* 4H-SiC, iron dopant on a silicon site, 4H polytype, charge -2, spin 2, on the hexagonal site of Si, about Cs symmetry, nucleus: C with 3 Si at 1.82 to 1.83 Å and 1 Fe at 2.04 Å, 2.04 Å from the atom with the most spin: DFT-HSE06 (remark: sensitive to the k-mesh) ¹³C hyperfine A-tensor eigenvalue closest to zero -0.19 MHz, principal ¹³C hyperfine coupling constant of intermediate magnitude -4.86 MHz, largest-magnitude principal component of the carbon-13 HFC tensor -5.08 MHz, core-polarization contribution to the ¹³C isotropic hyperfine coupling constant -0.78 MHz